First-principles data

When the Cd<sub>In</sub> defect (site 1 of 2) in tetragonal In<sub>2</sub>GaAlN<sub>4</sub> (I-4) (12.5% Cd-doped) is calculated with hybrid DFT (HSE06), the calculated largest energy gap near the Fermi level is 1.276 eV, the calculated E<sub>LUMO</sub> − E<sub>HOMO</sub> is 0.000 eV, the net spin magnetic moment per cell is 1 μ_B and the max. atomic spin moment m<sub>s</sub> is 0.182 μ_B.
We ran hybrid DFT (HSE06) on the (11-20) surface of SnGe4S4Te (R3m) (3.9 Å film) and found that its E<sub>vac</sub> − E<sub>CBM</sub> is 3.64 eV.
We ran PET-OMat-S (machine-learned potential) on TaSiTe (P4/nmm) (remark: doubtful: it includes the strain energy of another functional's geometry) and found that its formation energy from the elements is -0.37 eV per atom.
We ran r2SCAN+D3(BJ) on trigonal Sr<sub>2</sub>MgS<sub>3</sub> (P-3m1) and found that its formation energy from the elements is -2.24 eV per atom.
When the V<sub>Sn</sub> (q = 0) defect in cubic RuSn (Pm-3m) (supercell size: 32 atoms, chemical potential limit: Sn-rich) is calculated with DFT-PBEsol (remark: doubtful), the formation energy E<sub>f</sub> is 1.81 eV.
We ran PET-OMat-S (machine-learned potential) on the Pd<sub>Ta</sub> defect in cubic KTaO<sub>3</sub> (on 1 of 7 sublattice sites) and found that its substitution energy E<sub>sub</sub> is 10.68 eV.
We ran SOGGA on tetragonal Rh<sub>2</sub>Pd(100) surface (I4/mmm) (8.1 Å thick film) and found that its E<sub>vac</sub> − E<sub>F</sub> is 4.70 eV.
We ran r2SCAN+SOC on the V<sub>C</sub> (q = 0) defect (site 3 of 3) in tetragonal HfTi<sub>5</sub>C<sub>3</sub>N<sub>3</sub> (P4mm) (supercell size: 48 atoms) and found that its mean density of states in a window of roughly ±0.4 eV centred on E<sub>F</sub> is 0.324 states/eV per atom.
We ran r2SCAN+rVV10 on the Mn<sub>Nb</sub> defect in L12 NbRu<sub>3</sub> (on 1 of 8 sublattice sites) and found that its mean density of states in a window of roughly ±0.4 eV centred on E<sub>F</sub> is 1.037 states/eV per atom, its degree of spin polarisation around E<sub>F</sub> is 0.95 % and its max. atomic spin moment m<sub>s</sub> is 3.172 μ_B.
We ran mBEEF on the Ge<sub>Bi</sub> defect in cubic Ag<sub>4</sub>BiSb (F-43m) (on 1 of 4 sublattice sites) (remark: doubtful: it includes the strain energy of another functional's geometry) and found that its substitution energy E<sub>sub</sub> is 0.41 eV.
When orthorhombic Pd<sub>4</sub>Pt<sub>2</sub>Ge<sub>3</sub> (Amm2) is calculated with DFT (r2SCAN), the average distance from Pd to its 10 nearest neighbors is 2.786 Å.
We ran DFT-PBEsol on the C<sub>i</sub> (q = 0) defect in cubic Mg<sub>4</sub>Bi<sub>3</sub> (I-43d) (supercell size: 28 atoms) and found that its mean density of states in a window of roughly ±0.4 eV centred on E<sub>F</sub> is 0.311 states/eV per atom.
When orthorhombic RbAgH<sub>2</sub>Br<sub>4</sub>(010) surface (I222) (4.0 Å thick film) is calculated with PET-OMat-S (machine-learned potential), the surface energy σ is 0.05 J m⁻².
We ran PET-MAD-S 1.6 (machine-learned potential) on hexagonal Ga<sub>2</sub>AlSb<sub>3</sub>(10-10) surface (P6<sub>3</sub>mc) (11.2 Å thick film) and found that its surface energy σ is 0.52 J m⁻².
We ran DFT (r2SCAN) on monoclinic Ge<sub>2</sub>Si<sub>3</sub>(110) surface (C2/c) (9.3 Å thick hydrogen-passivated film) and found that its E<sub>vac</sub> − E<sub>CBM</sub> is 3.32 eV.
We ran hybrid DFT (HSE06) on a neutral C interstitial in MnFe6CoB4 (Cmm2) (36-atom cell, from the pure elements) (remark: doubtful: it includes the strain energy of another functional's geometry) and found that its formation energy E<sub>f</sub> is 3.69 eV.
When the V<sub>Ag</sub> (q = 0) defect in orthorhombic Rh<sub>2</sub>AgZn<sub>3</sub> (Cmmm) (24-atom supercell, referenced to the pure elements) is calculated with vdW-DF3-opt1 (remark: doubtful: it includes the strain energy of another functional's geometry), the formation energy E<sub>f</sub> is 0.49 eV.
When Pt substituting for Ni (site 1 of 2) in SrNi4O8 (R-3m) (1 in 8) is calculated with DFT (r2SCAN), the net spin magnetic moment per cell is 3.991 μ_B and the max. atomic spin moment m<sub>s</sub> is 1.681 μ_B.
We ran hybrid DFT (HSE06) on the Sb<sub>Au</sub> (q = 0) defect in tetragonal La<sub>2</sub>AuSb<sub>4</sub> (P-4m2) (supercell size: 28 atoms) and found that its mean density of states in a window of roughly ±0.4 eV centred on E<sub>F</sub> is 0.302 states/eV per atom.
When the (101) surface of Cr2CoB2 (P4/mbm) (6.5 Å film) is calculated with HISS, the net spin moment is 1.36 μB per atom.
We ran hybrid DFT (HSE06) on trigonal CsSrBiBr<sub>6</sub>(11-20) surface (P312) (11.5 Å thick film) and found that its E<sub>vac</sub> − E<sub>CBM</sub> is 3.52 eV.
We ran hybrid DFT (HSE06) on tetragonal Cd<sub>7</sub>Se<sub>5</sub>Te<sub>2</sub> (I-4m2) and found that its calculated largest energy gap near the Fermi level is 1.261 eV and its calculated E<sub>LUMO</sub> − E<sub>HOMO</sub> is 1.261 eV.
When orthorhombic MgAlInTe<sub>4</sub> (Ama2) is calculated with sX-LDA, the calculated VBM–CBM gap is 1.31 eV.
When tetragonal CaRhIrSn<sub>2</sub>(100) surface (P4/nmm) (8.8 Å thick film) is calculated with vdW-DF3-opt1, the E<sub>vac</sub> − E<sub>F</sub> is 4.23 eV.